Computed values

r2SCAN+rVV10 predicts that a Nb atom (bonded to 5 F, and to O of the surface) of intact adsorbed NbF5 on α-cristobalite SiO2(101) with 4.9 single silanols per nm² (coverage 0.61 per nm²) has a distance from Nb to its nearest bonded F neighbour of 1.84 Å, a largest bonded Nb–F distance of 1.91 Å, a bond length between adsorbate Nb and surface O of 2.25 Å and a Δz above the uppermost heavy atom of the adsorbate-free surface of 2.1 Å.